DFT results

Formula	Case	Theory	Remark	Energy change per molecule on reaction of the gas with the uncoated surface (negative if energy is released) [eV]
adsorbate-free α-Al2O3(1-102)	ordered monolayer of the amine C10H6F17N (R-NH2 → RNH2*, R = 1H,1H,2H,2H-perfluorodecyl), 2.05 × 10¹⁴ molecules/cm², 1 per cell	optB88-vdW on rev-vdW-DF2 geometries	not checked against measurements	-3.03
bare rutile TiO2(110)	ordered monolayer of the carboxylic acid C19H38O2 (R-COOH → RCOO* + H*, R = octadecyl, H* on a surface anion), 3.49 molecules per nm², 2 per cell	r2SCAN+rVV10 on rev-vdW-DF2 geometries	not checked against measurements; sensitive to the slab's thickness	-3.22